With HSE06 at r2SCAN's lattice, we obtain for Ca on Zr's site next to Si on Zr's site in monoclinic ZrO2 (P21/c) (charge -2, C1 symmetry, local vibrational mode: the 2nd highest of 3) (remark: its lab check passed, but had no case like this) a harmonic wavenumber of 876 cm-1.
With HSE06 on r2SCAN geometries, we obtain for an O atom (bonded to 2 In, 1 Ga and 1 Zn; 2.40 Å from the defect) at interstitial H (charge +1; as a hydroxyl; nearest metals In at 2.7 Å, Zn at 2.7 Å, Zn at 2.8 Å, In at 2.8 Å and In at 2.9 Å) in amorphous 4:1:1 indium-gallium-zinc oxide (remark: such values missed their lab check; a learned potential made the glass) a quadrupole coupling C_Q of ¹⁷O of -2.00 MHz.
With r2SCAN on HSE06 geometries, we obtain for antimony substituting for yttrium (Sb$_{Y}$) in cubic yttrium(III) oxide (charge +1, spin 1/2, on the Y site with 6 O at a mean 2.28 Å, about C3 symmetry, nucleus: Y with 6 O at 2.23 to 2.40 Å, 3.52 Å from the atom with the most spin, mean of 3 alike) (remark: this charge is never the stable one; the isotropic part lacks core polarization) an isotropic ⁸⁹Y hyperfine coupling a of -1.97 MHz and an axial ⁸⁹Y hyperfine coupling b (A∥ = a + 2b) of -0.19 MHz.
With a mean-field microkinetic model on optB88-vdW//rev-vdW-DF2 (worse than guessing on published processes), we obtain for thermal ALD of Mo on Mo(111) using MoO$_{2}$(acac)2 followed by H$_{2}$ (doses: 10 Pa for 2 s then 100 Pa for 10 s, with 5 s purges, acac: acetylacetonate) (remark: this model missed its lab check; the precursor already loosens a ligand as it lands; the model has no sink for the precursor's carbon, so any that stays limits growth; no growth of Mo, with solid C favoured; that may be false, as this functional puts deposition too far uphill) a net Mo growth per cycle (100 °C) of 0.00 atoms/nm², a net Mo growth per cycle (200 °C) of 0.00 atoms/nm² and a net Mo growth per cycle (400 °C) of 0.00 atoms/nm².
Calculations on the gas-phase reaction MoOF4 + Si(NH2)4 → Mo(NHSi(NH2)3)(OH)F4 (second reactant: a molecular model of an amino group; surface modeled: silicon nitride) with ωB97M-V//ωB97X-D3(BJ) (remark: not checked against measurements; the new group bends back onto the metal, which a surface may not allow; a species has a lower, rearranged form) yield a reaction enthalpy at 298 K of 42.2 kJ/mol, a Gibbs energy of reaction at 100 °C and 1 bar of 110.1 kJ/mol, a Gibbs energy of reaction at 200 °C and 1 bar of 129.1 kJ/mol, a Gibbs energy of reaction at 300 °C and 1 bar of 148.2 kJ/mol and a Gibbs energy of reaction at 400 °C and 1 bar of 167.1 kJ/mol.
Calculations on an α-In2Se3-type monolayer of Ga2S3 (at -1% biaxial strain, uniform polarization reversal at fixed lattice, starting with the fourfold metal below and sixfold above, s is the path length over all atoms) with r2SCAN+rVV10 (remark: not checked against measurements) yield an electrostatic potential step at s = 0.3 Å (vacuum above minus below) of -1.62 V, an electrostatic potential step at s = 0.58 Å (vacuum above minus below) of -1.52 V, an electrostatic potential step at s = 0.86 Å (vacuum above minus below) of -1.29 V, an electrostatic potential step at s = 1.14 Å (vacuum above minus below) of -0.97 V, an electrostatic potential step at s = 1.42 Å (vacuum above minus below) of -0.61 V and an electrostatic potential step at s = 1.69 Å (vacuum above minus below) of -0.28 V.
With transition-state theory on PBEsol, we obtain for a single Ru atom adsorbed at an A-type, square-microfaceted step of Pd(111) (remark: the same calculation in r2SCAN+rVV10 missed its lab check on barriers; the adatom is metastable, as it's lower once it enters or rearranges the surface; only a scale, as the barrier is under 3 kT) a rate per path of hopping on the terrace (25 °C) of 3e+11 s⁻¹, a rate per path of hopping on the terrace (100 °C) of 4.6e+11 s⁻¹, a rate per path of hopping on the terrace (250 °C) of 7.4e+11 s⁻¹ and a rate per path of hopping on the terrace (400 °C) of 9.7e+11 s⁻¹.
With rev-vdW-DF2, we obtain for splitting of Hf(NH$_{3}$)Cl$_{3}$* into HfCl$_{3}$* + NH$_{3}$* on the mixed hafnium/nitrogen-terminated HfN(100) surface a Hf-N distance in the transition state (breaking bond) of 3.21 Å, a magnitude of the transition state's imaginary frequency (rigid slab) of 52 cm-1, a net Bader charge on the adsorbate in the transition state of -0.58 e and a zero-point correction to the forward barrier of 0.00 eV.
With GGA-PBEsol, we obtain for P21/c-phase ZrO$_{2}$ with an uncompensated oxygen-vacancy concentration of 3.12% of oxygen sites (Zr$_{32}$O$_{62}$ cell, energetically most favorable orientation of this phase when held to the polar phase's (111) plane at +2% equibiaxial strain) (remark: not checked against measurements) an energy relative to the polar Pca21 film of -14.1 meV per formula unit.
Calculations on Nb in place of one Ir atom 0.3 Å below the Al/Ir-terminated IrAl(110) surface with r2SCAN+rVV10 on rescaled rev-vdW-DF2 geometries (remark: the same calculation in rev-vdW-DF2 missed its lab check on pure metals) yield a substitution energy (Nb taken from solid Nb, Ir returned to solid Ir) of 1.27 eV and a segregation energy (from the like site 4.4 Å deep, negative if this site is favored) of -1.72 eV.
Calculations on a Zn atom (bonded to 4 O; 2.87 Å from the defect) at an O vacancy (charge +2; the missing O was bonded to 2 In and 1 Ga; nearest metals Ga at 2.3 Å, In at 2.5 Å, In at 2.6 Å, Zn at 2.9 Å and In at 3.1 Å) in amorphous 3:2:1 indium-gallium-zinc oxide with r2SCAN meta-GGA (remark: not checked against measurements; a learned potential made the glass; without the cell's charged background, about 0.2 eV higher per unit of positive charge; with the core hole its sign may differ) yield an initial-state Zn 1s binding-energy shift (relative to its element's mean in the defect-free film) of -0.15 eV and an initial-state Zn 1s binding-energy shift (relative to the same atom without the defect) of -0.21 eV.
With HSE06 hybrid DFT, we obtain for Mg on Hf's site next to a vacancy of O in HfZrO4 (Pc) (polar orthorhombic phase, Hf and Zr in alternate (001) planes, charge -1, spin 1/2, on the O site with 2 Hf and 1 Zr at a mean 2.11 Å, about C1 symmetry, nucleus: O with 2 Hf at 2.09 to 2.33 Å and 2 Zr at 2.16 to 2.23 Å, 2.23 Å from the atom with the most spin) a net p spin on the atom (in its PAW sphere) of 0.015 electrons.
Calculations on Ca on Al's site next to interstitial H in α-Al2O3 (R-3c) (charge -1, spin 1/2, about C1 symmetry, nucleus: Al with 6 O at 1.84 to 1.98 Å and 1 H at 1.91 Å, 1.91 Å from the atom with the most spin) with DD-PBE0 on HSE06 geometries (remark: this charge is never the stable one) yield a quadrupole coupling eQVzz/h of ²⁷Al of -3.60 MHz and a net spin on the atom (in its Voronoi cell) of 0.003 electrons.
Calculations on an O atom (bonded to 1 In and 3 Zn; 3.09 Å from the defect) at two interstitial H from a split H2 (charge 0; as one H on metal and a hydroxyl; the metals nearest to either H are Zn at 1.7 Å, Zn at 1.7 Å, Zn at 2.3 Å, Zn at 2.4 Å and Zn at 2.6 Å) in In-Zn-O in the amorphous phase (In:Zn at. ratio 1:5) with LAK on r2SCAN geometries (remark: such values missed their lab check; a learned potential made the glass) yield a quadrupole coupling C_Q of ¹⁷O of 4.27 MHz.
With rev-vdW-DF2, we obtain for the Rh(111) surface step HCOOH(a) → COOH(a) + H(a) (1.9 MeCp/nm² preadsorbed) (supercell area of 1.57 nm²) (remark: this method missed its lab check on clean surfaces' barriers; any barrier to entering the layer is left out) an energy of the transition state relative to the gas-phase reactant of -0.25 eV.
With harmonic transition-state theory on optB88-vdW//rev-vdW-DF2, we obtain for the reaction Sc(MeCp)3* → Sc(MeCp)2* + (MeCp)* on Al/Sc-terminated Al3Sc(111) precovered with 6.9 H per nm² (supercell area of 2.03 nm²) (remark: the same calculation in rev-vdW-DF2 missed its lab check on clean surfaces' barriers; the barrier may be too high, as the path starts above the reactants' lowest state; the surface itself rearranges; the search may have missed a lower arrangement of the layer; any barrier to entering the layer is left out; no saddle was found on the path; may be too fast, as any rise to the separated fragments isn't counted) a log10 of the reaction probability per collision from the gas (300 °C, if the layer doesn't block it) of 0.0.